{"compound": "gaseous Mg(NH2)2", "system": "name: diamidomagnesium", "method": "binary-encounter-Bethe (BEB) theory on G0W0 levels//ωB97X-D3(BJ)", "remark": "not checked against measurements", "total electron-impact ionization cross section at 10 eV [Å²]": 0.361, "total electron-impact ionization cross section at 12 eV [Å²]": 1.01, "total electron-impact ionization cross section at 15 eV [Å²]": 2.21, "total electron-impact ionization cross section at 20 eV [Å²]": 4.26, "total electron-impact ionization cross section at 30 eV [Å²]": 6.80, "total electron-impact ionization cross section at 50 eV [Å²]": 8.70}
{"compound": "gaseous SbFCl", "system": "name: chlorofluoroantimony", "method": "binary-encounter-Bethe (BEB) theory on G0W0 levels//ωB97X-D3(BJ)", "remark": "not checked against measurements", "total electron-impact ionization cross section at 10 eV [Å²]": 0.170, "total electron-impact ionization cross section at 12 eV [Å²]": 0.430, "total electron-impact ionization cross section at 15 eV [Å²]": 1.50, "total electron-impact ionization cross section at 20 eV [Å²]": 3.53, "total electron-impact ionization cross section at 30 eV [Å²]": 6.25, "total electron-impact ionization cross section at 50 eV [Å²]": 8.34}
{"compound": "gaseous Mg(SiH3)2", "system": "name: bis(silyl)magnesium", "method": "binary-encounter-Bethe (BEB) theory on G0W0 levels//ωB97X-D3(BJ)", "remark": "not checked against measurements", "total electron-impact ionization cross section at 10 eV [Å²]": 0.410, "total electron-impact ionization cross section at 12 eV [Å²]": 1.39, "total electron-impact ionization cross section at 15 eV [Å²]": 4.12, "total electron-impact ionization cross section at 20 eV [Å²]": 7.79, "total electron-impact ionization cross section at 30 eV [Å²]": 11.8, "total electron-impact ionization cross section at 50 eV [Å²]": 13.6}
{"compound": "gaseous ZrCl3(NHtBu)", "system": "name: (tert-butylamido)trichlorozirconium", "method": "binary-encounter-Bethe (BEB) theory on G0W0 levels//ωB97X-D3(BJ)", "remark": "not checked against measurements", "total electron-impact ionization cross section at 10 eV [Å²]": 0.0303, "total electron-impact ionization cross section at 12 eV [Å²]": 0.396, "total electron-impact ionization cross section at 15 eV [Å²]": 3.70, "total electron-impact ionization cross section at 20 eV [Å²]": 10.4, "total electron-impact ionization cross section at 30 eV [Å²]": 19.6, "total electron-impact ionization cross section at 50 eV [Å²]": 26.8}
{"compound": "gaseous GeMe3(OiPr)", "system": "name: isopropoxytrimethylgermane", "method": "binary-encounter-Bethe (BEB) theory on G0W0 levels//ωB97X-D3(BJ)", "remark": "not checked against measurements", "total electron-impact ionization cross section at 10 eV [Å²]": 0.0522, "total electron-impact ionization cross section at 12 eV [Å²]": 0.647, "total electron-impact ionization cross section at 15 eV [Å²]": 2.76, "total electron-impact ionization cross section at 20 eV [Å²]": 8.32, "total electron-impact ionization cross section at 30 eV [Å²]": 16.2, "total electron-impact ionization cross section at 50 eV [Å²]": 22.6}
{"compound": "gaseous InMe2(OSiMe3)", "system": "name: dimethyl(trimethylsiloxo)indium", "method": "binary-encounter-Bethe (BEB) theory on G0W0 levels//ωB97X-D3(BJ)", "remark": "not checked against measurements", "total electron-impact ionization cross section at 10 eV [Å²]": 0.0827, "total electron-impact ionization cross section at 12 eV [Å²]": 0.967, "total electron-impact ionization cross section at 15 eV [Å²]": 3.61, "total electron-impact ionization cross section at 20 eV [Å²]": 9.62, "total electron-impact ionization cross section at 30 eV [Å²]": 17.9, "total electron-impact ionization cross section at 50 eV [Å²]": 24.6}
{"compound": "gaseous PtMe3(NH2)", "system": "name: amidotrimethylplatinum", "method": "binary-encounter-Bethe (BEB) theory on G0W0 levels//ωB97X-D3(BJ)", "remark": "not checked against measurements", "total electron-impact ionization cross section at 10 eV [Å²]": 0.484, "total electron-impact ionization cross section at 12 eV [Å²]": 1.58, "total electron-impact ionization cross section at 15 eV [Å²]": 3.99, "total electron-impact ionization cross section at 20 eV [Å²]": 8.75, "total electron-impact ionization cross section at 30 eV [Å²]": 15.1, "total electron-impact ionization cross section at 50 eV [Å²]": 19.9}
{"compound": "gaseous SiH3(hmds)", "system": "name: (bis(trimethylsilyl)amino)silane", "method": "binary-encounter-Bethe (BEB) theory on G0W0 levels//ωB97X-D3(BJ)", "remark": "not checked against measurements", "total electron-impact ionization cross section at 10 eV [Å²]": 0.108, "total electron-impact ionization cross section at 12 eV [Å²]": 0.900, "total electron-impact ionization cross section at 15 eV [Å²]": 4.29, "total electron-impact ionization cross section at 20 eV [Å²]": 12.4, "total electron-impact ionization cross section at 30 eV [Å²]": 23.3, "total electron-impact ionization cross section at 50 eV [Å²]": 31.4}
{"compound": "gaseous PtI3", "system": "name: platinum triiodide", "method": "binary-encounter-Bethe (BEB) theory on G0W0 levels//ωB97X-D3(BJ)", "remark": "not checked against measurements", "total electron-impact ionization cross section at 10 eV [Å²]": 0.558, "total electron-impact ionization cross section at 12 eV [Å²]": 2.90, "total electron-impact ionization cross section at 15 eV [Å²]": 7.21, "total electron-impact ionization cross section at 20 eV [Å²]": 12.8, "total electron-impact ionization cross section at 30 eV [Å²]": 19.3, "total electron-impact ionization cross section at 50 eV [Å²]": 23.1}
{"compound": "gaseous ZrBr3", "system": "name: zirconium tribromide", "method": "binary-encounter-Bethe (BEB) theory on G0W0 levels//ωB97X-D3(BJ)", "remark": "not checked against measurements", "total electron-impact ionization cross section at 10 eV [Å²]": 0.220, "total electron-impact ionization cross section at 12 eV [Å²]": 0.921, "total electron-impact ionization cross section at 15 eV [Å²]": 4.25, "total electron-impact ionization cross section at 20 eV [Å²]": 8.80, "total electron-impact ionization cross section at 30 eV [Å²]": 13.9, "total electron-impact ionization cross section at 50 eV [Å²]": 17.2}
{"compound": "gaseous TiCl2(OEt)", "system": "name: dichloro(ethoxo)titanium", "method": "binary-encounter-Bethe (BEB) theory on Hartree-Fock orbitals with an ωB97M-V threshold", "remark": "not checked against measurements", "total electron-impact ionization cross section at 10 eV [Å²]": 0.0844, "total electron-impact ionization cross section at 12 eV [Å²]": 0.202, "total electron-impact ionization cross section at 15 eV [Å²]": 1.62, "total electron-impact ionization cross section at 20 eV [Å²]": 5.19}
{"compound": "gaseous MoO2(NMe2)", "system": "name: (dimethylamido)dioxomolybdenum", "method": "binary-encounter-Bethe (BEB) theory on G0W0 levels//ωB97X-D3(BJ)", "remark": "not checked against measurements", "total electron-impact ionization cross section at 10 eV [Å²]": 0.122, "total electron-impact ionization cross section at 12 eV [Å²]": 0.641, "total electron-impact ionization cross section at 15 eV [Å²]": 2.15, "total electron-impact ionization cross section at 20 eV [Å²]": 5.50, "total electron-impact ionization cross section at 30 eV [Å²]": 10.4, "total electron-impact ionization cross section at 50 eV [Å²]": 14.8}